Q: What does PET-OMAD-S (machine-learned potential) give for trigonal GaAl3B2As6 (P3m1) (remark: without LO-TO splitting)?
A: The top optical phonon is 641 cm-1.

Q: What does LDA (VWN) give for Sb2Se2Te (Cm)?
A: The computed band gap is 0.4 eV.

Q: What does PBE0 give for trigonal Ca3N2 (P-3m1)?
A: The computed band gap is 3.5 eV.
Experimentally, Ca3N2 (α, anti-bixbyite, Ia-3) has a band gap of 1.55 eV.

Q: What does DFT-PBEsol give for Ba2LaS3 (P-3m1) (remark: without LO-TO splitting)?
A: The top optical phonon is 234 cm-1.

Q: What does DFT-HSE06 give for tetragonal CoFePt2 (I-4m2) (remark: not the ground state)?
A: The density of states within about 0.2 eV of the Fermi level is 0.295 states/eV per atom, the spin polarisation near the Fermi level is -43.97 % and the largest spin moment on one atom is 3.601 μB.

Task: estimate the DFT-PBEsol result for rhombohedral Hg3S2Te (R3m).
Answer: shear modulus (Hill average) 13.30 GPa, Young's modulus (Hill average) 36.72 GPa, elastic constant C11 69.60 GPa, elastic constant C12 43.46 GPa, elastic constant C13 37.42 GPa and elastic constant C33 84.62 GPa

Task: estimate the PET-OMAD-S (machine-learned potential) result for cubic LuRu (Pm-3m).
Answer: longitudinal speed of sound in a polycrystal 3.956 km/s, transverse speed of sound in a polycrystal 2.024 km/s and elastic Debye temperature 258.8 K

Task: estimate the DFT-r2SCAN result for trigonal La2YO3 (P-3m1).
Answer: computed band gap 0.0 eV

Task: estimate the DD-RSH-CAM result for tetragonal ZnInAlS4 (I-4) (+1.5% (100) biaxial strain).
Answer: computed band gap 3.8 eV

Task: estimate the DFT-PBEsol result for orthorhombic B3AlN3As (Amm2) (under 1.5 GPa pressure).
Answer: lowest optical phonon at the zone centre (negative if imaginary) -53.49 cm⁻¹

Task: estimate the DFT-r2SCAN result for tetragonal NiAu4 (I4/m).
Answer: volume 16 Å³/atom

Task: estimate the DFT-r2SCAN result for trigonal CdZn3SSe3 (P3m1).
Answer: computed band gap 1.4 eV

Q: What does DFT-PBEsol give for trigonal Ca3Ag2Zn2P4 (P-3m1)?
A: The bulk modulus is 71 GPa.

Q: What does DFT-r2SCAN give for anhydrous copper nitroprusside (FeCuC5N6O) (+2.4% (001) biaxial strain)?
A: The lowest optical phonon at the zone centre (negative if imaginary) is 28.65 cm⁻¹.

Task: estimate the DFT-PBEsol result for monoclinic Ag2Al2STeSe2 (C2).
Answer: volume 24 Å³/atom

Task: estimate the DFT-HSE06 result for trigonal NaLi2AcP2 (P-3m1) (-3% (0001) biaxial strain).
Answer: computed band gap 1.3 eV